Crystal & Case & Method & Remark & Result \\
\hline
amorphous HfAl2O5 & reaction Hf-O + HF → Hf-F + H-O of one molecule with one Hf-O bond, at one 2.01 Å bond picked for a low transition state, with the attacked Hf bonded to 6 O, and the leaving O to 2 Al and 1 Hf at angles of 107° and 136° to the bond, in the product & r2SCAN+rVV10 & a learned potential made the glass; other bonds change too; the molecule falls apart with no barrier; the attacked bond doesn't fully break & interatomic distance from the attacked Hf center to the leaving-group O 2.22 angstrom; distance between the attacked Hf and the F of the molecule 2.08 angstrom; internuclear distance r from the transferred H to the F of the attacking molecule 1.54 angstrom; interatomic distance between the departing O and the migrating H 1.01 angstrom \\
HfO$_2$ (amorphous) & reaction Hf-O + H2 → Hf-H + H-O of one molecule with one Hf-O bond, at one 1.91 Å bond picked for a low product, with the attacked Hf bonded to 6 O, and the leaving O to 2 Hf at an angle of 140° to the bond, in the product & r2SCAN+rVV10 & a learned potential made the glass; the attacked bond doesn't fully break & interatomic distance from the attacked Hf center to the leaving-group O 2.04 angstrom; Hf–H attack distance (target atom to the attacking atom of the molecule) 2.02 angstrom; interatomic distance between the reacting molecule's attacking H and the migrating H 3.25 angstrom; interatomic distance between the departing O and the migrating H 1.01 angstrom \\